an adatom of Zr on free-standing monolayer ZrNCl (β)
functional: r2SCAN+rVV10
remark: depends on the cell's size; a carrier spreads over the cell; the same atoms are lower as another defect; such values missed their lab check
transition level above valence band (+2/+1): 1.29 eV
transition level below conduction band (+2/+1): 0.90 eV
transition level relative to the vacuum level (+2/+1): -5.66 eV